DFT results

r2SCAN+U gives CaFeO(AsO4) (space group P212121) a V_zz(Ca) of -4.16 ×10²¹ V/m², an asymmetry parameter η of the Ca EFG tensor of 0.65, an absolute value of eQV_zz/h at the calcium nucleus of 4.10 MHz, a highest pure quadrupole resonance frequency of calcium of 0.840 MHz, a V_zz(Fe) of -17.8 ×10²¹ V/m² and an asymmetry parameter η of the Fe EFG tensor of 0.04.